Simulation summary

Within DFT (PBE), ErPtAl (P-62m, No. 189) is found to have a mean atomic volume of 19.5 A^3/atom.

Within r2SCAN meta-GGA, Ca2FeReO6 (P2_1/c, No. 14) is found to have a mean atomic volume of 11.5 A^3/atom.

Li9Mn2P4H (I4/m, No. 87) was studied in r2SCAN+rVV10, where its mean atomic volume equals 15.2 A^3/atom.

ordered Cs0.5Li0.5AuS (Cmme, No. 67) was studied in r2SCAN+rVV10, where its mean atomic volume equals 24.3 A^3/atom.

CoReF6 (R-3, No. 148) was studied in r2SCAN+U, where its mean atomic volume equals 13.0 A^3/atom.

Within r2SCAN+rVV10, Tl5Nb2S4Br9 (Immm) is found to have a mean atomic volume of 28.6 A^3/atom.

Within r2SCAN+U, Cs3NiO2(O2)2 (P-1) is found to have a mean atomic volume of 22.9 A^3/atom.

Within DFT (PBEsol), NaMgCd3P3 (P21/m) is found to have a mean atomic volume of 21.9 A^3/atom.

Within r2SCAN meta-GGA, Ti2RuP3 (R-3c) is found to have a mean atomic volume of 14.8 A^3/atom.

Within DFT (PBE), radium dichloride (RaCl2) (Fm-3m, No. 225) is found to have a mean atomic volume of 36.1 A^3/atom.

KMn2P2 (I4/mmm, No. 139) was studied in r2SCAN meta-GGA, where its mean atomic volume equals 20.9 A^3/atom.

Ni2Mn3O8 (C2/m, No. 12) was studied in r2SCAN+U, where its mean atomic volume equals 10.0 A^3/atom.